Formula & System & Method & Remark & Initial-state O 1s binding-energy shift (relative to its element's mean in the defect-free film) [eV] & Initial-state O 1s binding-energy shift (relative to the same atom without the defect) [eV] \\
\hline
non-crystalline In–Ga–Zn oxide with [In]:[Ga]:[Zn] = 1:4:1 & O atom (bonded to 1 In and 2 Ga; 3.83 Å from the defect) at interstitial H (charge -1; as H on metal; nearest metals In at 1.7 Å, Ga at 2.6 Å, In at 2.7 Å, Ga at 2.8 Å and Zn at 2.8 Å) & r²SCAN & not checked against measurements; a learned potential made the glass; usually not the lowest form at this charge; without the cell's charged background, about 0.2 eV higher per unit of positive charge; with the core hole its sign may differ & 0.16 & -0.07 \\
non-crystalline In–Ga–Zn oxide with [In]:[Ga]:[Zn] = 3:2:1 & O atom (bonded to 1 Ga and 2 Zn; 3.54 Å from the defect) at interstitial H (charge +1; as a hydroxyl; nearest metals Zn at 2.3 Å, In at 2.4 Å, In at 2.6 Å, In at 2.7 Å and In at 3.5 Å) & r²SCAN & not checked against measurements; a learned potential made the glass; without the cell's charged background, about 0.2 eV higher per unit of positive charge; with the core hole its sign may differ & -0.20 & 0.07 \\
non-crystalline In–Ga–Zn oxide with [In]:[Ga]:[Zn] = 5:1:6 & O atom (bonded to 3 In; 2.91 Å from the defect) at an O vacancy (charge +2; the missing O was bonded to 2 In and 2 Zn; nearest metals Zn at 2.1 Å, In at 2.2 Å, In at 2.6 Å, Zn at 2.8 Å and Zn at 3.1 Å) & r²SCAN & not checked against measurements; a learned potential made the glass; without the cell's charged background, about 0.2 eV higher per unit of positive charge; with the core hole its sign may differ & 0.16 & 0.43 \\
amorphous In-Ga-Zn oxide (In:Ga:Zn = 1:2:1) & O atom (bonded to 3 In and 1 Zn; 3.31 Å from the defect) at an O vacancy holding one H (charge +1; as H on metal; the missing O was bonded to 1 In and 2 Zn; nearest metals Zn at 1.9 Å, In at 1.9 Å, Zn at 1.9 Å, Ga at 3.5 Å and Ga at 3.7 Å) & r²SCAN & not checked against measurements; a learned potential made the glass; includes a lasting rearrangement of the glass; without the cell's charged background, about 0.2 eV higher per unit of positive charge; with the core hole its sign may differ & -0.02 & -0.31 \\
amorphous Ga-Zn oxide (Ga:Zn = 1:1) & O atom (bonded to 1 Ga and 2 Zn; 3.34 Å from the defect) at an O vacancy holding one H (charge -1; as H on metal; the missing O was bonded to 2 Ga and 1 Zn; nearest metals Ga at 1.2 Å, Ga at 1.7 Å, Zn at 2.7 Å, Ga at 3.5 Å and Zn at 3.6 Å) & r²SCAN & not checked against measurements; a learned potential made the glass; metals trap two of the electrons; without the cell's charged background, about 0.2 eV higher per unit of positive charge; with the core hole its sign may differ & -0.34 & -0.05 \\
non-crystalline In–Ga–Zn oxide with [In]:[Ga]:[Zn] = 2:3:1 & O atom (bonded to 3 Ga; 2.46 Å from the defect) at an O vacancy holding two H (charge 0; as two H on metals; the missing O was bonded to 1 In and 2 Ga; nearest metals In at 1.9 Å, Ga at 2.0 Å, Ga at 2.5 Å, Ga at 3.2 Å and Ga at 3.6 Å) & r²SCAN & not checked against measurements; a learned potential made the glass; includes a lasting rearrangement of the glass; with the core hole its sign may differ & 0.73 & 0.19 \\